Task: estimate the DFT-r2SCAN result for Ag2Co2Ca3SrN2 in Fmmm.
Answer: E_form -0.46 eV per atom

Task: estimate the DFT-PBEsol result for RbO4Cl in P4_2/nmc.
Answer: single-crystal elastic constant C33 34.85 GPa, single-crystal elastic constant C44 1.32 GPa and Poisson's ratio from the Hill-averaged bulk and shear moduli 0.353

Q: What does DFT-r2SCAN give for CuGe2SSe2 in Imm2?
A: The E_form is -0.14 eV per atom.

Q: What does r2SCAN+D3(BJ)-ATM give for Ba2Si3O8 in P21 (+0.75% biaxial strain in the (001) plane) (remark: doubtful)?
A: The harmonic average of the effective mass of holes over crystal directions is 5.154 m0.

Q: What does EAM (force field) give for Al2Cu4Co in R-3m (remark: doubtful: it relaxed to a cell whose proportions differ from the given one's by over 8%)?
A: The bulk modulus K is 89 GPa.

Q: What does rev-vdW-DF2 give for WRe2S4Se2 in P-6m2?
A: The volume per atom is 19.7 Å^3/atom.

Task: estimate the DFT-PBEsol result for KIBr2 in R-3m (remark: doubtful).
Answer: harmonic average of the effective mass of holes over crystal directions 1.836 m0

Q: What does r2SCAN+D3(BJ) give for Ga4Cu4Se7Te in P3m1?
A: The calculated energy gap is 0.00 eV.

Q: What does SOGGA11 give for MnGe2SeTe2 in I4/mmm (remark: not the ground state)?
A: The maximum site-projected spin moment is 4.442 Bohr magnetons.

Task: estimate the GAM result for BiIn2Se in P4/mmm.
Answer: E_form 0.01 eV per atom

Q: What does WC give for GaInB2As4 in P1?
A: The calculated energy gap is 0.36 eV.

Task: estimate the DFT-HSE06 result for ZrMnSc2O6 in R3.
Answer: magnetization M 0.50 Bohr magnetons per atom

Q: What does DFT-r2SCAN give for Sn2NiPd in P4mm (under biaxial strain of +1.5% in the (001) plane)?
A: The volume per atom is 18.4 Å^3/atom.

Q: What does DFT-r2SCAN give for MgCdCo2Te4 in I-4m2?
A: The E_form is -0.20 eV per atom.

Task: estimate the DFT-PBEsol result for GaIn3As3Sb in Amm2 (fixed In3GaP3Sb cell).
Answer: polycrystalline shear modulus in the Voigt-Reuss-Hill approximation 26.60 GPa, E_VRH 71.65 GPa, Poisson's ratio from the Hill-averaged bulk and shear moduli 0.347, v_L (polycrystal) 4.328 km s⁻¹, transverse sound velocity v_t of the polycrystalline aggregate 2.097 km s⁻¹ and Debye temperature from elastic constants 236.5 K

Task: estimate the DFT-PBEsol result for CaGe2S3 in I4/mmm.
Answer: volume per atom 20.4 Å^3/atom

Task: estimate the DFT-r2SCAN result for SRO in P2_1/m (remark: doubtful).
Answer: harmonic average of the effective mass of holes over crystal directions 0.975 m0

Task: estimate the r2SCAN+D3(BJ) result for C4H9Cl2F3O3PSeSb in P2_1/c (fixed C4H9Cl2F3O3PSSb cell).
Answer: mean nearest-neighbour distance 1.413 Å and mean distance d_avg of the 3 nearest atoms from the Se site 1.626 Å

Task: estimate the PBEsol+DMFT result for Ni2Fe3 in P4/mmm.
Answer: largest lasting magnetic moment of any d shell in the paramagnetic regime 2.032 Bohr magnetons and max. d-shell μ_inst 2.482 Bohr magnetons

Task: estimate the PET-OMat-S (machine-learned potential) result for Cu3Te6BrCl2 in P1.
Answer: volume per atom 27.5 Å^3/atom

Task: estimate the DFT-r2SCAN result for Fe7Hf2 in C2/m.
Answer: mean density of states in a window of roughly ±0.2 eV centred on E_F 0.547 states/eV per atom, spin polarization near the Fermi level -15.61 % and maximum site-projected spin moment 2.644 Bohr magnetons

Q: What does DD-r2SCANH give for YAl6BN8 in P3m1?
A: The calculated energy gap is 4.55 eV.

Q: What does MACE-MPA-0 (machine-learned potential) give for TiTaO4 in P21/c?
A: The volume per atom is 11.4 Å^3/atom.

Task: estimate the PET-OMAD-S (machine-learned potential) result for SnPbCu2La2 in P-6m2 (under biaxial strain of -0.8% in the (0001) plane).
Answer: volume per atom 24.0 Å^3/atom

Task: estimate the DFT-PBEsol result for Ge3Si3N8 in R3 (-3% uniaxial strain along [0001]).
Answer: volume per atom 10.4 Å^3/atom

Q: What does DFT-HSE06 give for MoSr3O6 in C2/m (-1.5% [010] uniaxial strain)?
A: The calculated smallest direct gap is 3.889 eV, the strain energy per atom is 1.413 meV atom⁻¹ and the uniaxial stress σ (positive in tension) is -1.936 GPa.

Q: What does DFT-PBEsol give for Al7NAs6 in R3m?
A: The E_form is -0.39 eV per atom.

Q: What does HSE06+D3(BJ) give for W3NbS3Se5 in P3m1 (under an applied pressure of 3 GPa)?
A: The mean density of states in a window of roughly ±0.4 eV centred on E_F is 0.164 states/eV per atom.

Q: What does HSEsol give for Al5Ni6Si in Cmmm?
A: The mean density of states in a window of roughly ±0.4 eV centred on E_F is 0.260 states/eV per atom.

Q: What does DFT-PBEsol give for Ti2Ni4SnGa in P4/mmm?
A: The bulk modulus K is 170 GPa.

Q: What does DFT-r2SCAN give for PtSnTiTe6 in Cm?
A: The lattice parameter a is 15.71 Å, the b-axis length is 4.003 Å, the lattice parameter c is 9.318 Å, the density is 6.735 g cm⁻³, the mean nearest-neighbour distance is 2.760 Å and the conventional-cell β is 108.5 degrees.

Task: estimate the DFT-r2SCAN result for TiTa15 in Pm-3m.
Answer: mean density of states in a window of roughly ±0.4 eV centred on E_F 1.313 states/eV per atom